First-principles data

* perovskite phase of LaLuO3, coherently strained (111) film, biaxial ε∥ = -2%, P21/c symmetry, referred to pseudocubic axes with c ≥ b ≥ a: GGA-PBEsol (remark: the same calculation in r2SCAN+rVV10 missed its lab check; r2SCAN+rVV10 missed a lab check of how strain shifts anatase's soft mode) frequency of the soft mode polarized along a 88 cm⁻¹, soft-mode frequency along the b axis 133 cm⁻¹, soft-mode frequency (E ∥ c) 133 cm⁻¹, fraction of the a-axis ionic permittivity due to the soft mode 0.34, soft-mode dielectric strength normalised to the sum over all polar phonons (E ∥ b) 0.18, soft-mode fraction of the ionic dielectric constant along c 0.18
* superlattice of alternating (001) layers of perovskite BaTiO3 and BaZrO3, 1 and 1 cation planes in turn, stress-free, space group Amm2, pseudocubic axes a ≤ b: r2SCAN+rVV10 (remark: this method missed its lab check; the cell is polar, so this may be a frozen ferroelectric's response) frequency of the soft mode polarized along a 133 cm⁻¹, soft-mode frequency along the b axis 133 cm⁻¹, soft-mode frequency (E ∥ c) 139 cm⁻¹, fraction of the a-axis ionic permittivity due to the soft mode 0.15, soft-mode dielectric strength normalised to the sum over all polar phonons (E ∥ b) 0.15, soft-mode fraction of the ionic dielectric constant along c 0.35